r²SCAN predicts that an O atom (bonded to 2 Ga and 1 Zn; 3.21 Å from the defect) at an O vacancy holding one H (charge +1; as H on metal; the missing O was bonded to 2 Ga and 1 Zn; nearest metals Zn at 1.9 Å, Ga at 2.0 Å, Ga at 3.1 Å, Zn at 3.3 Å and Zn at 3.5 Å) in non-crystalline Ga-Zn oxide of metal composition Ga:Zn = 1:1 (remark: not checked against measurements; a learned potential made the glass; without the cell's charged background, about 0.2 eV higher per unit of positive charge; with the core hole its sign may differ) has an initial-state O 1s core-level shift (CLS) from the mean O binding energy in the defect-free film of 0.25 eV and an initial-state ΔBE(O 1s) vs. the same atom without the defect of 0.05 eV. r²SCAN predicts that an O atom (bonded to 2 Ga and 2 Zn; 3.90 Å from the defect) at interstitial H (charge -1; as H on metal; nearest metals In at 1.8 Å, Zn at 1.9 Å, Ga at 2.3 Å, In at 2.6 Å and In at 3.5 Å) in amorphous phase of In-Ga-Zn-O with 2:3:1 cation stoichiometry (remark: not checked against measurements; a learned potential made the glass; usually not the lowest form at this charge; includes a lasting rearrangement of the glass; without the cell's charged background, about 0.2 eV higher per unit of positive charge; with the core hole its sign may differ) has an initial-state O 1s core-level shift (CLS) from the mean O binding energy in the defect-free film of 0.60 eV and an initial-state ΔBE(O 1s) vs. the same atom without the defect of -0.06 eV. r²SCAN gives an O atom (bonded to 1 Ga and 2 Zn; to 2 Ga and 2 Zn without the defect; 3.22 Å from the defect) at an O vacancy holding one H (charge -1; as H on metal; the missing O was bonded to 1 Ga and 2 Zn; nearest metals Zn at 1.3 Å, Zn at 2.0 Å, Ga at 2.7 Å, Ga at 3.2 Å and Ga at 3.4 Å) in non-crystalline Ga-Zn oxide of metal composition Ga:Zn = 1:2 (remark: not checked against measurements; a learned potential made the glass; metals trap two of the electrons, and in HSE06 such forms are almost never as stable as charge +1; without the cell's charged background, about 0.2 eV higher per unit of positive charge; with the core hole its sign may differ) an initial-state O 1s core-level shift (CLS) from the mean O binding energy in the defect-free film of -0.41 eV and an initial-state ΔBE(O 1s) vs. the same atom without the defect of -0.46 eV. r²SCAN gives an O atom (bonded to 3 In; 2.96 Å from the defect) at interstitial H (charge -1; as H on metal; nearest metals In at 1.8 Å, In at 2.1 Å, In at 2.8 Å, In at 3.1 Å and In at 3.2 Å) in amorphous In-Zn oxide (In:Zn = 5:1) (remark: not checked against measurements; a learned potential made the glass; usually not the lowest form at this charge; without the cell's charged background, about 0.2 eV higher per unit of positive charge; with the core hole its sign may differ) an initial-state O 1s core-level shift (CLS) from the mean O binding energy in the defect-free film of -0.56 eV and an initial-state ΔBE(O 1s) vs. the same atom without the defect of -0.04 eV.